Q: What does SCAN+rVV10 give for Rh₅Ta (Cmmm, no. 65)?
A: The volume is 14.0 Å³/atom.

Task: estimate the PBEsol result for MgZnO2 (Pmmn).
Answer: volume 9.5 Å³/atom

Q: What does r2SCAN+D3(BJ) give for SnCu₂Te₃ (Imm2, no. 44) (at 2 GPa)?
A: The volume is 27.2 Å³/atom.

Task: estimate the r²SCAN result for MgZn2Te3 (Cc).
Answer: volume 30.2 Å³/atom

Task: estimate the LDA result for Cu₂AgSbSe₄ (I4̄2m, no. 121).
Answer: volume 23.2 Å³/atom

Q: What does r²SCAN give for Ca2WSeO8 (P2/c)?
A: The volume is 12.8 Å³/atom.

Q: What does PBEsol give for CuAgSr₂S₂F₂ (P4̄m2, no. 115)?
A: The volume is 17.3 Å³/atom.

Q: What does SevenNet-0 (machine-learned potential) give for YLaO₂Te (I4mm, no. 107) ((001) plane strained biaxially by -2.4%)?
A: The volume is 20.5 Å³/atom.

Task: estimate the PBEsol result for Ir₉MnV₂ (P4/mmm, no. 123) (remark: not the ground state).
Answer: volume 13.6 Å³/atom

Task: estimate the HISS+SOC result for AuNi₂Te₆ (P3̄1m, no. 162).
Answer: volume 23.8 Å³/atom

Q: What does r²SCAN give for In₆Mg₂N (Fm3̄m, no. 225)?
A: The volume is 23.3 Å³/atom.

Task: estimate the PBEsol result for Al₅Zn₃Sr₂ (P4̄m2, no. 115) ((110) plane strained biaxially by -1.5%).
Answer: volume 20.2 Å³/atom